DFT results

r2SCAN+rVV10 predicts that wurtzite-type Ga0.75Sc0.25N with indium substituted on 16.7% of the cation sites (stress-free, Ga28Sc12In8N48 SQS supercell, one configuration) (remark: this method missed its lab check) has an ε∞ (E ⊥ c) of 5.89 and an εzz^∞ (z ∥ c) of 6.08.

r2SCAN with a full core hole gives an O atom (neighbours Zn at 1.87 Å (which has 4 O), Zn at 2.00 Å (4 O), In at 2.23 Å (5 O), In at 2.40 Å (6 O)) in amorphous In-Zn oxide (In:Zn = 1:1) (defect-free, quenched sample 1, 1 eV broadening, energy scale calibrated to ZnO's measured peak) (remark: such values missed their lab check; a learned potential made the glass) a photon energy at which the O K-edge absorption cross section first reaches 0.25 Mb of 531.79 eV, a center of mass of the O K-edge XAS spectrum between 528 and 548 eV of 538.52 eV, an E_peak (O K-edge XAS, peak 1 of 5) of 533.2 eV, an O K-edge absorption peak energy (2nd of 5 peaks) of 534.5 eV, an O K-edge absorption peak energy (3rd of 5 peaks) of 536.9 eV and an oxygen K-edge absorption peak energy (4th of 5 peaks) of 541.0 eV.

PBEsol ΔSCF on r2SCAN+rVV10 geometries predicts that an N atom (in C2H6N; bonded to 2 C, and to 2 Pd of the surface) of the adsorbed product of the step SiMe3(NMe2) → SiMe3* + NMe2* on bare Pd(111) (coverage 0.95 per nm²) (remark: not checked against measurements; the product may have lower forms) has a N 1s core-level shift vs. N bound to 2 C and Si in gas-phase DMATMS after adding the work function of the adsorbate-free surface of -0.29 eV.

ωB97M-V//r2SCAN+rVV10 predicts that the etch step (*Ge)2(*SiH)SiH + H(g) → (*Ge)2SiH2 + *SiH• (H• breaking the Si-Si dimer bond; Ge in place of two of the site's Si neighbours) on Si(100)-(2×1) passivated with one H per dimer atom (two per dimer) (lateral cell area of 1.18 nm²) (remark: not checked against measurements) has a reaction energy referenced to the separated reactants of -1.27 eV.

HSE gives Nb3Si2 (No. 127) (DFT-r2SCAN optimised crystal structure) a ballistic-limit conductance per cross-sectional area, current crossing the (001) plane of 0.412 ×10¹⁵ S/m², a ballistic-limit conductance per cross-sectional area, current crossing the (100) plane of 0.617 ×10¹⁵ S/m², a ballistic-limit conductance per cross-sectional area, current crossing the (110) plane of 0.586 ×10¹⁵ S/m², a ballistic-limit conductance per cross-sectional area, current crossing the (101) plane of 0.476 ×10¹⁵ S/m² and a ballistic-limit conductance per cross-sectional area, current crossing the (111) plane of 0.502 ×10¹⁵ S/m².

PBEsol + defect scattering theory gives Rh on Ni's site in NiSi (Pnma) (remark: not checked against measurements) a Δρ0,avg/c in the dilute limit of 3.32 μΩ cm per at.%.

HSE predicts that a Ga vacancy near the interface of Al2O3 on GaN(0001) (6.1 Å deep in GaN from interface 1, the Ga-polar (0001) face of GaN in contact with Al2O3, 4-fold N coordinated) (remark: one site in one model; the defect moves or rebonds away from this site; not converged with the cell's size; this method missed its lab check) has a (+3/+2) charge transition level above the a-Al2O3 VBM of 1.37 eV, an EC − Et (+3/+2, a-Al2O3) of 4.07 eV, a (+2/0) charge transition level above the VBM of GaN of 1.02 eV, a conduction band minimum of GaN minus the (+2/0) charge transition level of 2.19 eV, a (+2/0) charge transition level above the a-Al2O3 VBM of 1.39 eV and an EC − Et (+2/0, a-Al2O3) of 4.04 eV.

PBEsol ΔSCF on r2SCAN+rVV10 geometries gives a C atom (in C2H3O; bonded to O and C, and to 3 Ta of the surface) of reacted acetic acid (split into C2H3O (on Ta) and OH (on Ta)) on clean Ta(110) (at a coverage of 0.81/nm²) (remark: other products may be lower) a C 1s binding energy (referenced to the Fermi level, calibrated to one measured line) of 284.90 eV.

LAK on r2SCAN geometries predicts that an In atom (bonded to 5 O at 2.00 to 2.28 Å) in amorphous InGaZnO4 (cooled at 3 K/ps) (defect-free, quenched sample 2) (remark: such values missed their lab check, which had only other elements; a learned potential made the glass) has an indium-115 quadrupolar coupling C_Q of -331 MHz.

ωB97M-V/SMD//B3LYP-D4 with 12 explicit outer waters predicts that the ligand exchange [TeCl2(OH)2(H2O)] + Cl⁻ + H⁺ ⇌ [TeCl3(OH)(H2O)] + H2O in water (remark: not checked against measurements, and ωB97M-V/SMD's mean absolute error on binding constants is 1.8 log units) has a log K value for the reaction at 25 °C of -3.8 and a standard molar Gibbs energy of reaction at 25 °C of 21.6 kJ mol⁻¹.

rev-vdW-DF2 gives the reaction CH3F* → CH3* + F* on Mo(111) a dTS(C-F), breaking bond of 1.73 Å, an imaginary frequency of the transition state (magnitude, rigid slab) of 518 cm-1, a net Bader charge on the adsorbate in the activated complex of -0.39 e and a change in forward activation energy on including zero-point energy of -0.11 eV.

LAK + defect scattering theory gives a magnesium dopant on a ruthenium site (Mg_Ru) in AlRu (No. 221) (remark: not checked against measurements) a residual resistivity per atomic percent in the dilute limit of 7.02 μΩ cm per at.%.